According to HSE06, HgCuAgGeTe4 (space group #82) has a calculated band gap of 0.23 eV.
At the r²SCAN level, AuPd12Ge3 (space group #123) (cell parameters taken from Pd12AuSn3) shows an electronic density of states near the Fermi level (within about 0.4 eV) of 0.797 states/eV per atom.
At the BEEF-vdW level, Ni2Fe7 (space group #164) shows an electronic density of states near the Fermi level (within about 0.2 eV) of 1.081 states/eV per atom, an electron spin polarization in an energy window around EF of -72.63 % and a highest spin moment of any atom of 2.647 μB.
According to GGA-PBEsol, WNb2O8 (space group #8) has a calculated band gap of 0.00 eV.
According to Tersoff (force field), SiGe (space group P-6m2) (-1.5% biaxial strain in the (10-10) plane) has an energy relative to the unstrained structure of 5.740 meV/atom and a ⟨σ∥⟩ (tension positive) of -2.937 GPa.
At the r²SCAN level, BeHgSiSe4 (space group I-4) shows an effective mass of electrons of 0.17 m_e.
According to GGA-PBEsol, InSnBi (space group I4mm) (remark: without LO-TO splitting) has a maximum zone-center phonon frequency (no LO-TO splitting) of 100 cm⁻¹.
According to HSE06+D3, C6H14Cl4CoP2 (space group #14) has a magnetic moment per atom of 0.11 μB/atom.